DFT results

Task: estimate the GW (G0W0@PBE) result for ordered Si0.5Ge0.5 in Pmma, #51 (-2.4% equibiaxial strain in (100)).
Answer: calculated electronic band gap 0.57 eV
As measured, Si0.5Ge0.5 (alloy, amorphous) has an optical gap of 1.43 eV (film, hydrogenated a-Si,Ge:H, about 50 at.% Ge, magnetron sputtered, Tauc plot).

Task: estimate the HSE06@PBE result for ilmenite-type ZnGeO3 in R-3.
Answer: calculated electronic band gap 3.86 eV

Task: estimate the mBJ result for TiHfPb2O6 in I4/m, #87.
Answer: calculated electronic band gap 2.94 eV

Q: What does GW (G0W0@PBE) give for MoWSTe3 in P3m1, #156?
A: The calculated electronic band gap is 0.78 eV.

Q: What does PBE0@PBE give for WMoO6 in Pmm2?
A: The calculated electronic band gap is 2.44 eV.

Task: estimate the PBE0@PBE result for ordered In0.5Al0.5N in P3m1, #156 (lattice fixed to that of GaAlN2).
Answer: calculated electronic band gap 2.75 eV
As measured, In0.5Al0.5N (alloy, wurtzite, P63mc) has an optical gap of 2.56 eV (film, sputtered on sapphire, degenerate n-type 10^20-10^21 cm-3, Burstein-Moss shifted).

Task: estimate the DFT-PBE result for TaTi2CrC4 in Cmmm, #65 (+1% uniaxial deformation along [001]).
Answer: calculated electronic band gap 0.00 eV

Task: estimate the PBE0@PBE result for Rb4HCl3 in P4/mmm, #123 (-1% equibiaxial strain in (100)).
Answer: calculated electronic band gap 5.07 eV